Calculated properties

crystal	symmetry	system	theory	AMSET electron drift mobility at T = 900 K [cm²/Vs]	electron mobility μe at 900 K along the second-highest-mobility axis (AMSET) [cm²/Vs]	Fröhlich scattering fraction for electrons in the impurity-free crystal at 900 K [%]	intrinsic electron–polar-phonon scattering rate at 900 K [per ps]	μe (n = 10¹⁹ cm⁻³, 900 K, AMSET) [cm²/Vs]	AMSET n-type conductivity at 900 K for n = 10¹⁹ cm⁻³ [S/cm]
monoclinic Mg2InSbN4	Pc	temperature: 900, bands: hse06, carriers: electrons, doping: 19	AMSET without the carriers' screening of phonons (r2SCAN's bands fitted to HSE06's, with spin-orbit coupling)	58	57	93	118.3	45	72